Computed values

(101) surface of α-cristobalite SiO₂ with 4.9 Q³ silanols/nm², gain peak (mostly the antisymmetric N-C stretch of CH3 bonded to N; the higher in wavenumber of 2 such) in the infrared difference spectrum (after less before, reacting groups only, field normal to the surface, 20 cm-1 line width) of the step O-H* + HfCp(NMe2)3 → O-Hf(NMe2)3* + CpH, cell covering 1.6 square nanometres | r2SCAN+rVV10 (remark: such values missed their lab check in r2SCAN+rVV10; the product may have lower forms) | harmonic frequency ω 1167 1/cm